(211) MgZnSnO₄ surface (I4̄2d) by r2SCAN (remark: may be polar) -> surface energy 1.7 J/m²
(111) TaCoGe surface (F4̄3m), no spin by r2SCAN (remark: may be polar) -> surface energy 2.6 J/m²
(100) AcGaO₃ surface (Imma) by r2SCAN -> surface energy 1.4 J/m²
(11̄0) ScHf₇N₁₀ surface (P1) by r2SCAN -> surface energy 1.5 J/m²